1. m-ZrO2, Li_Zr defect, charge -3, atom: Zr with 7 O at 1.95 to 2.34 Å, 3.7 Å from the defect: DFT (r2SCAN) ground-state q_Bader(Zr) 2.62 e, Zr Bader charge variation ΔQ with respect to the perfect lattice -0.04 e